DFT results

The (11-20) surface of CdPbSSe (R3m) (6.1 Å film) was studied in vdW-DF-C09, where its ionization energy equals 5.2 eV.

An atomically thin sheet of rhombohedral MoSe2 (4 layers) was studied in SCAN (remark: doubtful), where its ionization energy equals 5.3 eV.

Within GGA-PBE, the (100) surface of B2Te5 (I4/m) (12.0 Å film) is found to have an ionization energy of 5.1 eV.

The (010) surface of Li2TaNbO6 (Amm2) (6.6 Å film) was studied in DFT-LDA, where its ionization energy equals 8.0 eV.